Computed values

monoclinic BiSO3F in No. 11 by r2SCAN => per-atom electron population of the occupied O(2p) states 4.9, centroid of the occupied O 2p PDOS (E_VBM = 0) -3.61 eV, per-atom electron population of the occupied F(2p) states 5.6, centroid of the occupied F 2p PDOS (E_VBM = 0) -3.87 eV
La2NiRh3Si4 in P-4m2 by r2SCAN => resistivity–mean free path product along the worst axis 46.8 ×10⁻¹⁶ Ω m²
tetragonal Rh3NiY2Ge4 in No. 115 by r2SCAN => net magnetization 0.05 μB/atom
monoclinic HfLa2CaP4 in No. 10 by r2SCAN => Bader volume averaged over Ca sites 13.1 Å^3, Bader volume averaged over La sites 21.8 Å^3, Bader volume averaged over Hf sites 14.6 Å^3, Bader volume averaged over P sites 30.4 Å^3